Within r²SCAN, an O atom (bonded to 2 In and 1 Ga; 3.70 Å from the defect) at interstitial H (charge +1; as a hydroxyl; nearest metals Ga at 2.3 Å, In at 2.6 Å, In at 2.8 Å, In at 3.0 Å and In at 3.0 Å) in amorphous indium-gallium oxide (3:1 In:Ga) (remark: such values missed their lab check; a learned potential made the glass) is found to have a quadrupole coupling C_Q of ¹⁷O of 4.48 MHz and a field-gradient asymmetry η of 0.66.